First-principles data

## 4H-SiC, Cl_C-Sc_Si pair, 4H polytype, charge -1, spin 1/2, on the hexagonal site of C and the quasi-cubic site of Si, about C1 symmetry, nucleus: Sc with 3 C at 2.06 to 2.14 Å and 1 Cl at 2.33 Å, part of the defect, 3.7 Å from the atom with the most spin
DD-PBE0 on HSE06 geometries results
Voronoi atomic spin population ρ: 0.008 electrons

## HfSiO4 (space group I41/amd), La on Hf's site next to interstitial H, charge +1, spin 1/2, about C1 symmetry, nucleus: Hf with 8 O at 2.03 to 2.30 Å, 2.08 Å from the atom with the most spin
HSE06 hybrid DFT results
remark: the defect's images may have set the spin's place
Voronoi atomic spin population ρ: -0.013 electrons
p-orbital spin population in the atom's PAW sphere: -0.001 electrons
d-orbital spin population in the atom's PAW sphere: -0.012 electrons

## C (space group Fd-3m), Hg on C's site, charge -1, spin 1/2, about C3v symmetry, nucleus: C with 4 C at 1.54 to 1.57 Å, 4.7 Å from the atom with the most spin, mean of 3 alike
r2SCAN on HSE06 geometries results
Voronoi atomic spin population ρ: 0.007 electrons

## HfZrO4 (space group Pc), F_O-Mg_Hf pair, polar orthorhombic phase, Hf and Zr in alternate (001) planes, charge 0, spin 1/2, on the O site with 1 Hf and 2 Zr at a mean 2.11 Å, about C1 symmetry, nucleus: Hf with 7 O at 2.02 to 2.26 Å, 2.26 Å from the atom with the most spin
r2SCAN on HSE06 geometries results
remark: this charge is never the stable one
Voronoi atomic spin population ρ: -0.012 electrons

## zinc-blende InP, Mn_In center, charge -1, spin 5/2, about Td symmetry, nucleus: P with 4 In at 2.55 to 2.57 Å, 4.89 Å from the atom with the most spin, mean of 12 alike
r2SCAN on HSE06 geometries results
Voronoi atomic spin population ρ: 0.001 electrons

## orthorhombic HfO2 (space group Pca21), C_O-Si_Hf pair, charge +1, spin 1/2, on the O site with 4 Hf at a mean 2.18 Å, about C1 symmetry, nucleus: Hf with 7 O at 2.03 to 2.27 Å, 3.47 Å from the atom with the most spin
DD-PBE0 on HSE06 geometries results
remark: the electron may be partly the host's own
Voronoi atomic spin population ρ: 0.010 electrons

## wurtzite GaN (space group P63mc), Fe_Ga-P_N pair, charge -1, spin 2, about Cs symmetry, nucleus: Fe with 3 N at 1.99 to 2.07 Å and 1 P at 2.25 Å, part of the defect and with the most spin
r2SCAN on HSE06 geometries results
Voronoi atomic spin population ρ: 3.417 electrons

## A-La2O3, N_O-N_O pair, charge -1, spin 1/2, on the O site with 6 La at a mean 2.73 Å and the O site with 4 La at a mean 2.39 Å, about Cs symmetry, nucleus: La with 6 O at 2.37 to 2.86 Å and 1 N at 2.39 Å, 5.08 Å from the atom with the most spin
HSE06 hybrid DFT results
remark: this charge is never the stable one
Voronoi atomic spin population ρ: 0.003 electrons
p-orbital spin population in the atom's PAW sphere: 0.001 electrons
d-orbital spin population in the atom's PAW sphere: 0.001 electrons
f-projected spin magnetization within the atom's PAW sphere: 0.001 electrons

## zircon (ZrSiO4), N_O-V_O pair, charge 0, spin 1/2, about Cs symmetry, nucleus: Si with 4 O at 1.63 to 1.65 Å, 5.54 Å from the atom with the most spin
HSE06 hybrid DFT results
remark: this charge is never the stable one
Voronoi atomic spin population ρ: 0.003 electrons
N_s↑ − N_s↓ in the atom's PAW sphere: 0.001 electrons
p-orbital spin population in the atom's PAW sphere: 0.001 electrons
d-orbital spin population in the atom's PAW sphere: 0.001 electrons

## monoclinic ZrO2, Ca_Zr-V_O pair, charge -1, spin 1/2, on the O site with 3 Zr at a mean 2.09 Å, about C1 symmetry, nucleus: Zr with 7 O at 2.06 to 2.27 Å, 3.4 Å from the atom with the most spin
r2SCAN on HSE06 geometries results
Voronoi atomic spin population ρ: 0.008 electrons

## rock-salt MgO, B_Mg-Sc_Mg pair, charge +1, spin 1/2, about Cs symmetry, nucleus: Sc with 6 O at 2.04 to 2.19 Å, part of the defect, 3.45 Å from the atom with the most spin
PBEsol on HSE06 geometries results
Voronoi atomic spin population ρ: 0.001 electrons

## zinc-blende GaAs (space group F-43m), Ir_Ga center, charge 0, spin 1, about Cs symmetry, nucleus: Ga with 4 As at 2.45 Å, 4.05 Å from the atom with the most spin, mean of 2 alike
DD-PBE0 on HSE06 geometries results
remark: the ground state is unsure
Voronoi atomic spin population ρ: 0.030 electrons

## zinc-blende SiGe, Cd_Si center, an ordered alloy, charge -1, spin 1/2, about Cs symmetry, nucleus: Si with 4 Ge at 2.40 Å, 5.95 Å from the atom with the most spin, mean of 2 alike
HSE06 hybrid DFT results
remark: sensitive to the k-mesh
Voronoi atomic spin population ρ: 0.016 electrons
N_s↑ − N_s↓ in the atom's PAW sphere: 0.001 electrons
p-orbital spin population in the atom's PAW sphere: 0.006 electrons
d-orbital spin population in the atom's PAW sphere: 0.001 electrons

## diamond-cubic Ge (space group Fd-3m), N on Ge's site next to interstitial O, at the measured lattice, charge 0, spin 1/2, about C1 symmetry, nucleus: Ge with 4 Ge at 2.45 Å, 6.17 Å from the atom with the most spin
PBEsol on HSE06 geometries results
Voronoi atomic spin population ρ: 0.019 electrons

## diamond cubic Si (space group Fd-3m), Au_Si-Ge_Si pair, charge 0, spin 3/2, about C3v symmetry, nucleus: Si with 4 Si at 2.34 to 2.36 Å, 3.87 Å from the atom with the most spin, mean of 6 alike
HSE06 hybrid DFT results
remark: the ground state is unsure
Voronoi atomic spin population ρ: 0.039 electrons
N_s↑ − N_s↓ in the atom's PAW sphere: 0.001 electrons
p-orbital spin population in the atom's PAW sphere: 0.010 electrons
d-orbital spin population in the atom's PAW sphere: 0.004 electrons

## 2H-AlN, Sr_Al center, charge +2, spin 3/2, about Cs symmetry, nucleus: Al with 4 N at 1.84 to 1.91 Å, 1.91 Å from the atom with the most spin, mean of 4 alike
HSE06 hybrid DFT results
remark: the ground state is unsure
Voronoi atomic spin population ρ: -0.005 electrons
N_s↑ − N_s↓ in the atom's PAW sphere: -0.003 electrons
p-orbital spin population in the atom's PAW sphere: -0.006 electrons
d-orbital spin population in the atom's PAW sphere: 0.003 electrons